First-principles data

According to DFT-r2SCAN, CrCo3Ni12 (P4/mmm, #123) has a N(EF) of 1.06 per eV per atom.
At the DFT-r2SCAN level, La3Rh4In7 (C2/m, #12) shows a N(EF) of 0.50 per eV per atom.